Simulation summary

1. Ni4Co4Ga3O16(001) surface in No. 115: r²SCAN r2SCAN-calculated adsorption energy E_ads for OH 0.53 eV
2. Ni25RhPt5AuGe30BAs(011) surface in No. 6, slab: large: r²SCAN r2SCAN-calculated adsorption energy E_ads for OH -1.50 eV